Calculated properties

TaN (P-6m2), WC-type structure, under a constant hydrostatic tension of 2 GPa, in tension along [2-1-10], other stresses relaxed, stress and strain counted from the hydrostatic state by r2SCAN -> shortest Ta–N bond length at peak stress among bonds present in the unstrained crystal 2.15 Å, maximum Ta–N bond length at peak stress (bonds as defined in the unstrained crystal) 2.43 Å